DFT results

With r²SCAN+U, we obtain for Li3CoO4 (P-1) a calculated band gap of 0.9 eV. With HSE06, we obtain for Hg2Nb2O7 (#92) a calculated minimum direct energy gap of 2.20 eV. Calculations on Sm3Ga5HfO14 (#143) (temperature: 300) with Boltzmann equation in r²SCAN yield an isotropic average of the lattice thermal conductivity at room temperature at the r2SCAN level of 1.39 W/m·K, a κ_lat along the lowest-conductivity axis (T = 300 K, BTE, r²SCAN) of 1.19 W/m·K, a lattice thermal conductivity anisotropy ratio κ_max/κ_min at room temperature (BTE, r2SCAN) of 1.49, a r2SCAN average phonon linewidth-to-frequency ratio at room temperature of 3.4 % and a proportion of κL due to wave-like phonon tunnelling at room temperature (Boltzmann equation, r2SCAN) of 37 %. Calculations on CeIrSi2 (#63) with r²SCAN yield a heat of formation of -1.0 eV per atom. With linear response in PBEsol, we obtain for Rh3HgInS2 (#166) a λe-ph of 0.42. Calculations on lithium hydride (#194) (carriers: holes) with PBEsol, with the gap widened to HSE06's yield an electronic part of the relative permittivity after widening the bandgap to that of HSE06 of 3.3 and a static relative permittivity εr with the bandgap opened to match HSE06 of 9.7. Calculations on Hg2SnBr6 (P-1) with r²SCAN+rVV10 yield a D_calc of 6.21 g/cm³, an E_hull (compound itself excluded from the hull) of 44 meV/atom and an energy of cohesion of 2.13 eV per atom. Calculations on ordered BaGe2.5Si0.5 (#38) with r²SCAN+rVV10 yield an average volume per atom of 25 Å³ per atom. With r²SCAN, we obtain for NaTiO(BO3) (#62) a calculated band gap of 3.1 eV. With PBEsol with the coupling to phonons, we obtain for Li2LaSb (#225) a linear specific heat coefficient of 6.47 mJ/(mol K²). With r²SCAN+rVV10, we obtain for Cs2Te2 (#65) an average volume per atom of 44 Å³ per atom. Calculations on lanthanum dicarbide (#63) with r²SCAN yield a heat of formation of -0.2 eV per atom. Experimentally, LaC2 (I4/mmm) has a formation enthalpy of -17 kcal/mol (298 K). Calculations on AgPbMgF5 (P21/c) with r²SCAN yield an average volume per atom of 13 Å³ per atom. With r²SCAN+rVV10, we obtain for Na2ZnS2 (#72) a calculated Kane energy EP of the lowest direct interband transition of 5.72 eV. With PBEsol, we obtain for LuAl2GeSi (#156) a ρel-ph (T = 300 K, lowest-resistivity direction) of 8.96 micro-ohm cm, a maximum-to-minimum directional resistivity ratio of 10.93, a ρph(77 K) from Ziman's resistivity formula of 1.98 micro-ohm cm, a phonon-limited (1/ρ)(dρ/dT) at room temperature of 0.37 % per K, an electron mean free time in the Drude model at room temperature of 15.1 fs and a PBEsol plasma energy of 5.02 eV. With a calculation of effective masses (r²SCAN on HSE06's structure, without spin-orbit coupling), we obtain for strontium gallium tantalate (#87) a hole effective mass in the lightest direction of 1.15 m_e, a highest hole effective mass in any crystal direction of 2.71 m_e, a splitting between the top two valence bands at the VBM of 0.00 eV, a smallest vertical gap to the next band up among states near the conduction band edge of 0.00 eV and a minimum splitting between the top two valence bands near the VBM of 0.00 eV. Calculations on MgZn2-type Na2Ba (wavelength: 633, thickness: 10) with r²SCAN yield a b* color value (+ yellow, − blue) of 9, a chroma in the L*a*b* color space of 9, a solar absorptance of a flat surface of 27 %, a visible light transmittance of a film 10 nm thick of 64 %, a hyperbolic bandwidth of 0.00 eV and a 633 nm reflectivity contrast between light polarizations of 5 points. Calculations on BaSrBe4N4 (#83) (temperature: 300) with PBEsol yield a largest principal value of the PBEsol BTE lattice thermal conductivity tensor at room temperature of 9.77 W/m·K, a smallest principal value of the PBEsol lattice thermal conductivity tensor at room temperature of 2.31 W/m·K, a lattice thermal conductivity anisotropy ratio (max/min) at room temperature in PBEsol of 4.2, an average κL at room temperature without isotope scattering (PBEsol, phonon BTE) of 7.31 W/m·K, a mean relative phonon linewidth at room temperature (BTE, PBEsol) of 3.3 % and a PBEsol BTE phonon MFP at 50% thermal conductivity accumulation at room temperature of 7.8 nm. With HSE06, we obtain for cotunnite-type SnCl2 (Pnma) a calculated band gap of 3.5 eV. As measured, it has a band gap of 3.9 eV. Calculations on PbSnW2O8 (#1) with r²SCAN+rVV10 yield an average volume per atom of 15 Å³ per atom. Calculations on PbHg2SeS2 (#5) with HSE06+D3 yield a calculated band gap of 1.7 eV. With vdW-DF3-opt2, we obtain for OsAsP (Pmn21) an average volume per atom of 16 Å³ per atom. With r²SCAN, we obtain for Co4Cu3Be2Al3 (P4/mmm) a D_calc of 6.83 g/cm³, an energy of cohesion of 4.38 eV per atom and a density of states at the Fermi energy of 0.27 per eV per atom. With r²SCAN+rVV10, we obtain for lead chlorofluoride (#189) a frequency of the lowest-lying optical mode of -73 cm-1 and a maximum phonon frequency ω_max of 271 cm-1. With derived from a calculation of effective masses (r²SCAN on HSE06+D3's structure, without spin-orbit coupling), we obtain for NbS2Br2 (#12) a limited electron density-of-states effective mass (r2SCAN) of 1.17 m_e. Calculations on K2NaB3F12 (#19) with a learned potential, on a structure that the potential relaxed and DFT didn't yield a V_MLIP (MLIP-relaxed geometry, not DFT-relaxed) of 15.26 Å³ per atom, a MLIP formation energy (MLIP-relaxed structure, no DFT relaxation) of -3.228 eV per atom and a MLP-predicted formation energy with respect to competing phases for a structure relaxed by the MLP only, without DFT of 32 meV/atom. Calculations on YbCu2Si2 (#139) with PBEsol yield a phonon contribution to the resistivity at room temperature along the best-conducting axis, including spin-orbit effects of 7.20 micro-ohm cm, an electrical resistivity anisotropy ratio (max/min) including spin-orbit coupling of 1.36, a phonon-limited resistivity at 77 K from the Ziman formula, including spin-orbit coupling of 1.24 micro-ohm cm and a phonon-limited TCR at room temperature with SOC of 0.382 % per K. With r²SCAN, we obtain for Nb2V3Ga (#8) (remark: the magnetic order is undecided) a magnetization M of 0.0 μB per atom. Calculations on SrScO(BO3) (#62) (temperature: 300) with Boltzmann equation in r²SCAN yield a κl,avg (300 K, phonon BTE, r2SCAN) of 5.25 W/m·K, a lattice thermal conductivity along the least conductive direction at room temperature (r2SCAN) of 3.84 W/m·K, a κph anisotropy (most conductive over least conductive direction) at room temperature in r2SCAN of 2.1, a r2SCAN average phonon linewidth-to-frequency ratio at room temperature of 1.9 % and a proportion of κL due to wave-like phonon tunnelling at room temperature (Boltzmann equation, r2SCAN) of 7 %. Calculations on BST50 (#8) with HSE06 yield a calculated band gap of 3.7 eV. In experiments on Ba0.5Sr0.5TiO3 (alloy, Pm-3m), the optical gap is 3.2 eV (film, spin-coated at 8000 rpm on Si, annealed at 850 C, Tauc plot from reflectance). Calculations on LiFeSb (F-43m) with r²SCAN yield a heat of formation of 0.0 eV per atom. Calculations on Cs3RhClF5 (#11) with r²SCAN+rVV10 yield a heat of formation of -2.5 eV per atom.